When the reaction toluidine → C7H8N* + H* (by N-H scission; toluidine = p-toluidine) on bare Ru(0001) slab (simulation cell cross-section 1.01 nm²) is calculated with optB88-vdW//r²SCAN+rVV10 (remark: r2SCAN+rVV10 missed its lab check on barriers), the activation barrier (from the adsorbed state) is 0.96 eV and the transition-state energy (relative to the separated reactants) is -1.90 eV. We ran LAK on r²SCAN geometries on SnO2 (P42/mnm) with H on 3.12% of the O sites (1.7×10²¹ cm⁻³) (periodic array of neutral dopants, at the undoped r2SCAN lattice, no spin-orbit coupling) (remark: the same calculation in HSE06 missed its lab check) and found that its computed change in the band gap (undoped host with as many electrons in jellium) is -0.004 eV, its rise of the absorption edge (undoped host with as many electrons in jellium) is 1.777 eV, its optical effective mass (undoped host with as many electrons in jellium) is 0.453 m_e and its unscreened plasma energy (undoped host with as many electrons in jellium) is 2.29 eV. When the band of the antisymmetric deformation of CH3 bonded to N (4 modes per cell) at the reacting site after the step O-H* + SiMe2(NMe2)2 → O-SiMe2(NMe2)* + HNMe2 on hydroxylated (101) face of α-cristobalite SiO2 with 4.9 OH nm⁻² present as single silanols (supercell cross-section 1.6 nm²) is calculated with rev-vdW-DF2 (remark: not checked against measurements; the product may have lower forms), the infrared intensity (per cell, field normal to the surface) is 9.1 km/mol. When the reaction cyclo[CH(SiH2)CHCHCHCH]* → (Cp)* + SiH2* on Si-terminated ZrSi2(021) (axes c < a < b) is calculated with harmonic transition-state theory on optB88-vdW//rev-vdW-DF2 (remark: the same calculation in rev-vdW-DF2 missed its lab check on barriers), the log10 of the forward rate constant in s⁻¹ (200 °C) is 5.6, the log10 of the forward rate constant in s⁻¹ (300 °C) is 7.0, the log10 of the forward rate constant in s⁻¹ (400 °C) is 8.0 and the log10 of the backward rate constant in s⁻¹ (300 °C, per site at unit coverages) is 4.2. When the oxygen vacancy after S addition in the near-interface region of Al2O3 (amorphous) on In2O3(001) (bixbyite) (0.1 Å from interface 1 on the amorphous Al2O3 side) is calculated with r²SCAN (remark: one site in one model; a metastable level in HSE06; the same calculation in HSE06 missed its lab check), the transition level above valence band of bixbyite In2O3 (+2/+1) is 1.37 eV and the transition level above valence band of bixbyite In2O3 (+1/0) is 0.69 eV. When the etch step (*Si)2(*SiI)SiI + HI(g) → (*Si)2SiI2 + *SiHI (HI breaking the Si-Si dimer bond) on silicon (100)-(2×1) with a single iodine on each dimer atom (1.18 nm^2 surface supercell) is calculated with r²SCAN+rVV10 (remark: includes the strain of a crowded layer), the zero-point correction to the activation barrier (from the adsorbed state) is 0.02 eV, the zero-point correction to the transition-state energy (relative to the separated reactants) is 0.04 eV, the zero-point correction to the adsorption energy before reaction is 0.02 eV and the zero-point correction to the reaction energy (from the separated reactants to the product) is 0.06 eV. We ran RPBE on a single tungsten adatom on Mo(110) whose surface layer is a quarter Al (remark: not checked against measurements; the added element's arrangement is assumed) and found that its hopping diffusion barrier in the easiest direction is 1.529 eV. When an isolated pair of neutral N and Cl atoms (lowest electronic state found, relative to the separate atoms) is calculated with scalar-relativistic Hartree-Fock (remark: not checked against measurements), the interaction energy (0.35 Å apart) is 825.7 eV, the interaction energy (0.4 Å apart) is 590.7 eV, the interaction energy (0.45 Å apart) is 437.8 eV, the interaction energy (0.5 Å apart) is 335.1 eV, the interaction energy (0.6 Å apart) is 208.9 eV and the interaction energy (0.7 Å apart) is 125.3 eV. We ran r²SCAN on Ag_i diffusion in monoclinic hafnium oxide [P2_1/c] (path: the lowest for long-range travel within one plane, charge +2) (remark: a rival form or path lies close; the supercell may bias an open shell's anisotropy; not checked against measurements) and found that its migration barrier at a hydrostatic volume change of -1.5% is 2.979 eV, its migration barrier at a hydrostatic volume change of +1.5% is 2.786 eV, its migration barrier at -2% biaxial strain in the (001) plane is 3.225 eV, its migration barrier at +2% biaxial strain in the (001) plane is 2.518 eV, its migration barrier at -1% strain under uniaxial stress along [100] is 2.897 eV and its migration barrier at +1% strain under uniaxial stress along [100] is 2.865 eV. We ran r²SCAN on HSE06 geometries on Os on the Ga site (OsGa) in IGZO [P2/m] (Ga and Zn ordered in rows, charge +3, spin 1, about Cs symmetry, nucleus: O with 1 Os at 1.76 Å and 2 Zn at 2.15 Å, 1.76 Å from the atom with the most spin) (remark: in a test radical the isotropic part was over 25% off the all-electron value) and found that its isotropic ¹⁷O hyperfine coupling a is -10.7 MHz and its axial ¹⁷O hyperfine coupling b (A∥ = a + 2b) is -14.3 MHz. We ran r²SCAN with semicore states on an O atom (bonded to 3 In at 2.06 to 2.11 Å) in amorphous In-Zn oxide (In:Zn = 2:1) (defect-free, quenched sample 1) (remark: such values missed their lab check; a learned potential made the glass; the sign means little, as η is near 1) and found that its quadrupole coupling C_Q of ¹⁷O is -4.21 MHz. When an O atom (bonded to 4 Zn; 3.18 Å from the defect) at an O vacancy (charge 0; the missing O was bonded to 2 In and 2 Zn; nearest metals Zn at 1.7 Å, In at 1.8 Å, In at 2.0 Å, Zn at 2.4 Å and Zn at 3.1 Å) in amorphous In-Ga-Zn-O (In:Ga:Zn = 5:1:6) is calculated with r²SCAN (remark: not checked against measurements; a learned potential made the glass; with the core hole its sign may differ), the initial-state O 1s binding-energy shift (relative to its element's mean in the defect-free film) is 0.03 eV and the initial-state O 1s binding-energy shift (relative to the same atom without the defect) is 0.04 eV. We ran PBEsol on a random distribution of interstitial hydrogen in titanium [P6_3/mmc] (N_defects/N_sites = 12.0/100) and found that its density is 4.71 g/cm³ and its volume change from the perfect crystal with as many sites (uncertain by 0.5 points or more) is 1.1 %. We ran r²SCAN+rVV10 on the reaction Si-Si + HCl → Si-Cl + H-Si of one molecule with one Si-Si bond in hydrogenated a-SiC containing 42 atom % H (Si40C44H60 supercell) (at one 2.39 Å bond picked as typical, with the attacked Si bonded to 1 H, 2 C and 1 Si, and the leaving Si to 2 C and 2 Si at angles of 95°, 115° and 130° to the bond, in the product) (remark: the glass is a bond-switching model) and found that its Bader charge of the attacked Si is 2.78 e, its Bader charge of the leaving Si is 2.12 e, its Bader charge of the molecule's Cl is -0.78 e and its Bader charge of the transferred H is -0.66 e. We ran ωB97M-V/SMD//B3LYP-D4 with 12 explicit outer waters and a learned potential's vibrations on the aqueous conversion of [ScF(H2O)5]²⁺ (octahedral, singlet) to [ScF(H2O)6]²⁺ (pentagonal bipyramidal, singlet) (mass-balanced with liquid-phase water) (remark: not checked against measurements; unsure by about 10 kJ/mol) and found that its standard Gibbs energy change at 25 °C is 3.0 kJ/mol. When SiCl4 adsorbed on hydroxylated anatase TiO2(001), with 4.7 terminal OH per nm² (coverage 0.78 per nm², intact) is calculated with RPA@PBEsol//r²SCAN+rVV10 (remark: not checked against measurements; the real surface's reconstruction is left out), the adsorption energy (negative if bound) is -0.54 eV. We ran r²SCAN+rVV10//rev-vdW-DF2 on the reaction Al(CH3CH(CH2)CH3)(acac)* → Al(CH3CH(CH2)CH3)* + acac* on Al/Sc-terminated Al3Sc(111) (acac: acetylacetonate) (remark: the same calculation in rev-vdW-DF2 missed its lab check; DFT didn't follow the whole path) and found that its activation barrier from the adsorbed reactant is 0.59 eV. We ran binary-encounter-Bethe (BEB) theory on Hartree-Fock orbitals with an ωB97M-V threshold on gaseous TaI (name: tantalum monoiodide) (remark: not checked against measurements; Hartree-Fock's electronic state may differ from DFT's; a ground state's spin is unsure) and found that its peak total electron-impact ionization cross section is 11.8 Å² and its electron energy at the peak of the ionization cross section is 52 eV. We ran scalar-relativistic CCSD(T) on an isolated system of one neutral lutetium atom and one neutral thallium atom (lowest-energy state found, classical scattering from the repulsive branch, as a function of c.m. collision energy) (remark: not checked against measurements) and found that its momentum-transfer cross section (at 100 eV) is 5.81 Å² and its momentum-transfer cross section (at 300 eV) is 3.76 Å². We ran HSE06 + Boltzmann transport with a constant mean free path on LaMgGa [P-62m] (r2SCAN structure) (remark: the same calculation in r2SCAN missed its lab check; its Fermi surface is small, so slight doping could change this greatly; so anisotropic that a polycrystal's value can lie far from the mean) and found that its apparent carrier density from the size of the mean Hall coefficient at 295 K is 0.192 ×10²² cm⁻³ and its Hall mobility at 295 K per nm of mean free path is 1.75 cm²/(V s). When Al0.67Sc0.33N (wurtzite), Gd content 12.5% of cation sites (unstressed, one Al26Sc16Gd6N48 SQS, uniform polarity inversion across the flat-layer hexagonal state) is calculated with HSE06 on r²SCAN+rVV10 geometries (remark: not checked against measurements), the switching barrier is 111.6 meV per formula unit. We ran HSE06 on Sb on the Mg site (SbMg) in rock-salt magnesium oxide (charge state +1) and found that its on-site force constant of Sb (in any direction) is 18.1 eV/Å². When O-O bond scission in adsorbed O2 to give 2 O* on Rh(111) precovered by 11.9 O nm⁻² (cell cross-section 1.01 nm^2) is calculated with rev-vdW-DF2 (remark: this method missed its lab check on clean surfaces' barriers), the activation barrier from the adsorbed reactant is 0.38 eV, the reverse activation barrier from the separately adsorbed products is 1.84 eV and the energy of the transition state less that on the clean surface, both relative to the gas is 1.66 eV. We ran r²SCAN on the P interstitial (P_i) in hexagonal lanthanum oxide (remark: this charge state isn't settled) and found that its distance from the P atom to its nearest neighbour, O (charge +5) is 1.53 Å, its distance from the P atom to its nearest neighbour, O (charge +3) is 1.60 Å and its distance from the P atom to its nearest neighbour, O (charge -1) is 1.68 Å. When the gas-phase reaction SnCl3(NHtBu) → SnCl3(NH2) + Me2C=CH2 is calculated with PBE0-D3(BJ), the magnitude of the transition state's imaginary frequency is 1325 cm-1, the C-H distance in the transition state (breaking bond) is 1.242 Å, the N-C distance in the transition state (breaking bond) is 2.330 Å and the N-H distance in the transition state (forming bond) is 1.523 Å. When Dy-doped polar orthorhombic HfO2 (Pca2₁) with Dy on 6.25% of cation sites and charge-compensating vacancies on 1.56% of O sites (cell relaxed to zero stress, single Hf30Dy2O63 SQS, all units switched together via the tetragonal structure) is calculated with PBEsol (remark: the same calculation in r2SCAN+rVV10 missed its lab check; the tetragonal structure is distorted; real films switch at far lower fields), the intrinsic coercive field from the path's steepest slope (forward) is 15.5 MV/cm and the intrinsic coercive field from the path's steepest slope (backward) is 11.9 MV/cm. When the reaction SiH4(g) + H* → SiH3* + H2(g) (exchange with a surface group; the molecule's H atom bonds to the surface group's H atom, and the rest of the molecule stays on the surface) at a surface N atom on H-covered GaN(000-1) (H on three top atoms in four, 1.05 nm² cell) is calculated with r²SCAN+rVV10, the Bader charge of the reacting N atom at the transition state is -1.57 e and the Bader charge of the reacting Si atom at the transition state is 2.85 e. When OH⁻ formation from gaseous NbO(OH) by electron-induced ion-pair dissociation, leaving NbO⁺ is calculated with CCSD(T)//ωB97X-D3(BJ) (remark: not checked against measurements; some of this molecule's thresholds have a large triples correction), the thermochemical threshold energy at 0 K is 10.07 eV. We ran r²SCAN on r²SCAN+rVV10 geometries on an O atom (bonded to H and C) of intact adsorbed HCOOH on Co(0001) (clean surface) (1.19 nm⁻² coverage) and found that its Bader charge of O (ground state) is -1.23 e, its Bader charge of O (with the core hole, counting its charge) is -0.80 e and its adsorbate's gain of Bader electrons with the core hole (which overstates the charge transfer) is 0.72. We ran ωB97M-V/SMD//B3LYP-D4 on the aqueous oxidation of the Si-H bond of Si(OSiH3)3-H (a cluster model of silicon's native oxide) by peracetic acid with HF (nonconcerted oxidation, 3 additional explicit H₂O, 1 M preformed etchant complex) (remark: this method missed its lab check; in ωB97M-V/SMD it lies below a neighboring minimum, so is no barrier from that side) and found that its Gibbs energy of the first transition state relative to the separated reactants (Si-O forms and H transfer, 25 °C) is 73.1 kJ/mol. When an O atom (bonded to 2 In, 1 Ga and 1 Zn; 2.77 Å from the defect) at interstitial H (charge -1; as a hydroxyl; nearest metals In at 2.5 Å, In at 2.6 Å, Zn at 2.6 Å, Zn at 2.8 Å and In at 2.9 Å) in amorphous In-Ga-Zn oxide (In:Ga:Zn = 1:1:2) is calculated with LAK on r²SCAN geometries (remark: such values missed their lab check; a learned potential made the glass; metals trap two of the electrons, and in HSE06 such forms are almost never as stable as charge +1; the sign means little, as η is near 1), the quadrupole coupling C_Q of ¹⁷O is 2.58 MHz. We ran B3LYP-D4/C-PCM on the fourth transition state in the aqueous cleavage of the Si-Si bond of SiH(NH2)2-SiH3 (a cluster model of silicon-rich nitride) by HF2⁻ (3 further explicit waters, etchant at 1 mol/L, associative path; at this point: H transfer) and found that its Si-Si distance (bond to the leaving group) is 4.573 Å and its magnitude of the imaginary frequency is 1392 cm-1.